With r²SCAN, we obtain for Sr2Ca2SnPb3Te8 (space group C2/m) an enthalpy of formation of -1.18 eV atom⁻¹.

Calculations on CsSrTeF (space group P4/nmm, tetragonal) with vdW-DF3-opt2 yield an enthalpy of formation of -2.12 eV atom⁻¹.

With MACE-MPA-0 (machine-learned potential), we obtain for SrNb₂O₆ (space group C2/m, monoclinic) an enthalpy of formation of -2.95 eV atom⁻¹.

Calculations on SrAgCrTe3 (space group P21/m) with r2SCAN+rVV10 yield an enthalpy of formation of -0.84 eV atom⁻¹.

With r2SCAN+rVV10, we obtain for W₂Pt₃Pd (space group Pmm2, orthorhombic) (remark: doubtful: it includes the strain energy of another functional's geometry) an enthalpy of formation of -0.28 eV atom⁻¹.

With MS0, we obtain for a sheet of HfTe (space group P4/nmm) (1 layer) (remark: doubtful: it includes the strain energy of another functional's geometry) an enthalpy of formation of -0.67 eV atom⁻¹.

Calculations on Mo₃WOs₂Te₈ (space group P1, triclinic) with r2SCAN+rVV10 (remark: doubtful: it includes the strain energy of another functional's geometry) yield an enthalpy of formation of -0.24 eV atom⁻¹.

Calculations on IrNiCu₄Ag (space group Cm, monoclinic) with GGA-PBEsol yield an enthalpy of formation of 0.17 eV atom⁻¹.

Calculations on TiMo₂NbTe₈ (space group Pmm2, orthorhombic) with rev-vdW-DF2 yield an enthalpy of formation of -0.36 eV atom⁻¹.

With HSE, we obtain for MgMnZn₆ (space group Amm2, orthorhombic) (remark: doubtful: it includes the strain energy of another functional's geometry) an enthalpy of formation of 0.05 eV atom⁻¹.

Calculations on Cu2VSe2S2 (space group Cmm2) with MS0 (remark: doubtful: it includes the strain energy of another functional's geometry) yield an enthalpy of formation of -0.43 eV atom⁻¹.

With PET-OMAD-S+D3(BJ) (machine-learned potential), we obtain for In₄Al₅Ga₃P₆As₆ (space group P1, triclinic) an enthalpy of formation of -0.28 eV atom⁻¹.